Computed values

r2SCAN run on Ga₂Se₂Te in I4₁md, -0.5% [001] uniaxial strain finished: static k value = 8.8
r2SCAN run on GaGe3C3N in Pm finished: static k value = 10.7
r2SCAN run on Ca4SeTe3 in Cmmm, +3% uniaxial strain along [010], other dimensions held finished: static k value = 13.3
r2SCAN run on beryllium selenide in P4₂/mnm finished: static k value = 7.3
r2SCAN run on AcRb₂Se₄Y in P2/m finished: static k value = 11.7
PBEsol run on indium tantalate in C2/m finished: static k value = 14.9
r2SCAN+D3(BJ)-ATM run on C₄HfSiTi₂ in P3m1, +0.8% equibiaxial strain in (0001) (remark: doubtful) finished: static k value = 22.7
r2SCAN run on Ba₃O₉Sc₄ in R3̄ finished: static k value = 26.1